First-principles data

Ca2NiTe4O10Cl2 (P-1)
functional: r2SCAN+U
mean Bader charge (Ca): 1.66 e
mean Bader charge (Ni): 1.29 e
mean Bader charge (Te): 2.36 e
mean Bader charge (Cl): -0.73 e
mean Bader charge (O): -1.26 e

SrCu2Ga2 intermetallic (I4/mmm, #139)
functional: r2SCAN meta-GGA
mean Bader charge (Sr): 1.37 e
mean Bader charge (Cu): -0.58 e
mean Bader charge (Ga): -0.10 e

PtSSe (R-3m, #166)
functional: r2SCAN+rVV10
mean Bader charge (Pt): 0.35 e
mean Bader charge (Se): -0.07 e
mean Bader charge (S): -0.28 e

Ga2SSi (I-42d, #122)
functional: r2SCAN meta-GGA
mean Bader charge (Ga): 0.58 e
mean Bader charge (Si): -0.20 e
mean Bader charge (S): -0.97 e

Eu3Ga2P4 (C2/c)
functional: r2SCAN meta-GGA
mean Bader charge (Eu): 1.39 e
mean Bader charge (Ga): 0.77 e
mean Bader charge (P): -1.43 e

Fr2KAmF6 (francium potassium americium fluoride) (Fm-3m, #225)
functional: r2SCAN meta-GGA
mean Bader charge (Fr): 0.93 e
mean Bader charge (K): 0.89 e
mean Bader charge (Am): 2.24 e
mean Bader charge (F): -0.83 e

Lu2O6S (C2/c, #15)
functional: r2SCAN meta-GGA
mean Bader charge (Lu): 2.25 e
mean Bader charge (S): 4.11 e
mean Bader charge (O): -1.43 e

Cs3HgSn4 (Pmmn)
functional: r2SCAN meta-GGA
mean Bader charge (Cs): 0.71 e
mean Bader charge (Hg): -0.60 e
mean Bader charge (Sn): -0.38 e

BaCaTi2N4 (P4mm)
functional: r2SCAN meta-GGA
mean Bader charge (Ba): 1.37 e
mean Bader charge (Ca): 1.53 e
mean Bader charge (Ti): 1.97 e
mean Bader charge (N): -1.71 e

Eu2CrO3 (europium chromium oxide) (Immm, #71)
functional: r2SCAN+U
mean Bader charge (Eu): 1.59 e
mean Bader charge (Cr): 1.07 e
mean Bader charge (O): -1.41 e

Ba3In9Bi2 intermetallic (Immm, #71)
functional: r2SCAN meta-GGA
mean Bader charge (Ba): 1.23 e
mean Bader charge (In): -0.28 e
mean Bader charge (Bi): -0.57 e

SrCu2Sb2 (strontium copper antimonide) (C2/m, #12)
functional: r2SCAN meta-GGA
mean Bader charge (Sr): 1.43 e
mean Bader charge (Cu): -0.12 e
mean Bader charge (Sb): -0.59 e

Br2Cl4Cs2Re (I4/mmm, #139)
functional: r2SCAN+rVV10
mean Bader charge (Cs): 0.87 e
mean Bader charge (Re): 1.71 e
mean Bader charge (Br): -0.52 e
mean Bader charge (Cl): -0.60 e

Y2Ni3PtGa2 intermetallic (P3m1, #156)
functional: r2SCAN meta-GGA
mean Bader charge (Y): 1.72 e
mean Bader charge (Ni): -0.68 e
mean Bader charge (Pt): -1.53 e
mean Bader charge (Ga): 0.06 e

SrRhPtGe2 (I-4m2)
functional: r2SCAN meta-GGA
mean Bader charge (Sr): 1.41 e
mean Bader charge (Rh): -0.49 e
mean Bader charge (Pt): -0.93 e
mean Bader charge (Ge): 0.00 e

RbGdMnSe3 (rubidium gadolinium manganese selenide) (Cmcm, #63)
functional: r2SCAN+rVV10
mean Bader charge (Rb): 0.82 e
mean Bader charge (Gd): 1.85 e
mean Bader charge (Mn): 1.02 e
mean Bader charge (Se): -1.23 e

Y4Mo2Al3C3 (yttrium molybdenum aluminum carbide) (C2/c, #15)
functional: r2SCAN meta-GGA
mean Bader charge (Y): 1.62 e
mean Bader charge (Mo): 0.61 e
mean Bader charge (Al): -0.74 e
mean Bader charge (C): -1.82 e

BaRh2Al9 intermetallic (P6/mmm, #191)
functional: r2SCAN meta-GGA
mean Bader charge (Ba): 1.21 e
mean Bader charge (Rh): -5.23 e
mean Bader charge (Al): 1.03 e

RbNiVO4 (R-3)
functional: r2SCAN+U
mean Bader charge (Rb): 0.87 e
mean Bader charge (Ni): 1.39 e
mean Bader charge (V): 2.26 e
mean Bader charge (O): -1.13 e

K2LaAcTe4 (potassium lanthanum actinium telluride) (P2/m, #10)
functional: r2SCAN+rVV10
mean Bader charge (K): 0.80 e
mean Bader charge (La): 1.77 e
mean Bader charge (Ac): 1.91 e
mean Bader charge (Te): -1.32 e

MoNb2S2Se4 (R3m, #160)
functional: r2SCAN+rVV10
mean Bader charge (Nb): 1.49 e
mean Bader charge (Mo): 1.37 e
mean Bader charge (Se): -0.74 e
mean Bader charge (S): -0.69 e

ordered Mg3In0.5Ga1.5 (P21/m, #11)
functional: r2SCAN meta-GGA
mean Bader charge (Mg): 1.37 e
mean Bader charge (In): -2.16 e
mean Bader charge (Ga): -2.01 e

C6H18N4O4 (P21/c, #14)
functional: r2SCAN+rVV10
mean Bader charge (C): 0.84 e
mean Bader charge (H): 0.30 e
mean Bader charge (O): -1.24 e
mean Bader charge (N): -1.35 e

Ca2YSn9 intermetallic (P4/mmm, #123)
functional: r2SCAN meta-GGA
mean Bader charge (Ca): 1.33 e
mean Bader charge (Y): 1.56 e
mean Bader charge (Sn): -0.47 e